Computed values

## cubic SrSnO$_{3}$
DFT (PBEsol) results
computed band gap: 0.67 eV
experiment: SrSnO3 (Pnma): band gap 3.93 eV

## Pd in Fm-3m
DFT (PBE) results
density of states within about 0.2 eV of the Fermi energy: 2.230 states/eV per atom
mean Fermi speed: 2.782 10⁵ m/s
polycrystalline shear modulus in the Voigt-Reuss-Hill approximation: 43.21 GPa
Hill-averaged Young's modulus: 119.4 GPa
second-order elastic constant C$_{11}$: 200.5 GPa
second-order elastic constant C$_{12}$: 153.1 GPa
experiment: shear modulus 43 GPa (polycrystal), Young's modulus 121 GPa (fcc, 293 K, dynamic), C11 227.1 GPa (fcc, 298 K), C12 171 GPa (fcc, single crystal)

## HoMn$_{6}$Al$_{6}$ in Immm
DFT (PBE) results
unit-cell parameter a: 5.112 angstrom
unit-cell edge length b: 8.505 angstrom
c lattice constant: 8.670 angstrom

## MnP-type CrP in Pnma, +1.5% biaxial strain in the (001) plane, other dimensions held
DFT-LDA results
density of states within about 0.2 eV of the Fermi energy: 0.833 states/eV per atom
energy relative to the unstrained structure: 8.210 meV/atom
mean in-plane stress σ$_{∥}$ (positive = tensile): 7.238 GPa

## Nb$_{3}$AsP$_{2}$ in Imm2, [100] axis strained by +2%, remaining dimensions unchanged
DFT (PBE) results
mean nearest-neighbor separation: 2.576 angstrom
min. Nb–1NN distance: 2.542 angstrom
d$_{max}$ from Nb to its first coordination shell: 2.640 angstrom

## YGa$_{2}$N$_{3}$ in P$\bar{3}$m1
PET-MAD-S 1.6 (machine-learned potential) results
K$_{0}$: 210 GPa

## PbSnO$_{2}$ in P4mm
DFT-LDA results
K$_{0}$: 43 GPa

## Ta₂NbWRu₄ in P4mm, #99
r2SCAN meta-GGA results
formation energy per atom: -0.18 eV per atom